Simulation summary

Within optB88-vdW//rev-vdW-DF2, HCOO* on W(110) (1.14 nm² surface supercell) (remark: lies above a mixture of thinner and denser layers in rev-vdW-DF2) is found to have a mean formation energy per adsorbate (2.6 per nm², against H2O(g), CH4(g) and H2(g)) of -0.28 eV, a mean formation energy per adsorbate (3.5 per nm², against H2O(g), CH4(g) and H2(g)) of -0.29 eV and a mean formation energy per adsorbate (5.3 per nm², against H2O(g), CH4(g) and H2(g)) of -0.35 eV.
Within rev-vdW-DF2, CCHCHO/Cu(111) is found to have a shortest bond from adsorbate C to surface Cu of 1.93 Å, a shortest bond from adsorbate O to surface Cu of 2.02 Å, a longest C-C bond length within the adsorbate of 1.43 Å, a longest C-H bond length within the adsorbate of 1.11 Å and a C-O bond length within the adsorbate of 1.26 Å.
Within r2SCAN+rVV10, GeH4 on clean monoclinic ZrO2(-111) (molecular adsorption, coverage 0.75 nm⁻²) is found to have a shortest bond from adsorbate H to surface Zr of 2.49 Å and a largest change in Ge-H bond length on adsorption of 0.015 Å.
Within ωB97M-V//ωB97X-D3(BJ), gaseous FeF2(CO)4 (name: tetracarbonyldifluoroiron) (remark: not checked against measurements; a ground state's spin is unsure) is found to have a vertical ionization energy of 9.48 eV and an adiabatic ionization energy of 8.35 eV.
the reaction Y(NH2)2(g) + e⁻ → Y(NH2)(g) + NH2⁺(g) + 2e⁻ was studied in B2GP-PLYP-D3(BJ)//ωB97X-D3(BJ) (remark: not checked against measurements), where its thermochemical threshold energy at 0 K equals 14.73 eV.
Within r2SCAN+rVV10, a 4-layer WS2 slab with the stacking sequence AbA/BcB/CaC/BcB (stacking written from the bottom layer up, anion sites capitalized) (remark: not checked against measurements) is found to have a share of the conduction band minimum on layer 1 from the bottom of 100 %, a share of the conduction band minimum on layer 2 from the bottom of 0.00 %, a share of the conduction band minimum on layer 3 from the bottom of 0.00 % and a share of the conduction band minimum on layer 4 from the bottom of 0.00 %.
a free pair of neutral sulfur and cadmium atoms (Φ = V/VC, with VC the bare-nucleus Coulomb repulsion, lowest electronic state found) was studied in scalar-relativistic r2SCAN (remark: not checked against measurements), where its screening function (2 Å apart) equals -0.000124 and its screening function (2.2 Å apart) equals -0.000242.
Within DFT (r2SCAN), AlZr2 (space group I4/mcm, No. 140) (at the r2SCAN equilibrium geometry) is found to have a product ρλ of resistivity and mean free path (constant mean free path, along a) of 15.4 ×10⁻¹⁶ Ω m², a product ρλ of resistivity and mean free path (constant mean free path, along c) of 9.67 ×10⁻¹⁶ Ω m² and a product ρλ of resistivity and mean free path (constant mean free path, from the conductivity's mean over directions) of 12.8 ×10⁻¹⁶ Ω m².
Within ωB97M-V/SMD//B3LYP-D4, the aqueous-phase reaction between H3PO4 and Zr(OH)3(NH2) giving Zr(OH)3(OP(O)(OH)2) and NH3 (undissociated species, c = 1 mol/L, pure H2O as implicit solvent only) (remark: checked against only a few measurements) is found to have a Gibbs energy of reaction at 25 °C of -89.6 kJ/mol and an electronic energy of reaction of -91.6 kJ/mol.
Within r2SCAN+rVV10//rev-vdW-DF2, the reaction SiF3* → SiF2* + F* on Si-terminated hexagonal MoSi2(10-11) (remark: not checked against measurements) is found to have a reaction energy (each species adsorbed separately) of -0.03 eV.
the complexation equilibrium [Co(H2O)6]²⁺ + C4H5NO4²⁻ ⇌ [Co(C4H5NO4)(H2O)3] + 3 H2O in water (ligand, in any protonation state: iminodiacetate) was studied in LC-ωPBE-D3(BJ)/SMD//B3LYP-D4 with no outer waters (remark: the same calculation in ωB97M-V/SMD missed its lab check; the method's mean absolute error on like measurements is 8.8 log units), where its log10 of the binding constant at 25 °C equals 22.9.
Within r2SCAN+rVV10//rev-vdW-DF2, CH3Cl adsorbed on Al/Rh-terminated RhAl(110) (remark: the same calculation in rev-vdW-DF2 missed its lab check on binding energies) is found to have a harmonic free energy of adsorption at 10 Pa (200 °C) of 0.49 eV, a harmonic free energy of adsorption at 10 Pa (300 °C) of 0.70 eV and a harmonic free energy of adsorption at 10 Pa (400 °C) of 0.91 eV.